Computed values

Calculations on BaTa2As2O11 (R-3m) with MS0 yield a computed smallest direct gap of 3.098 eV.

With HSE06+D3, we obtain for ScBrI2 (C2/m) (at 3 GPa) a computed smallest direct gap of 2.070 eV.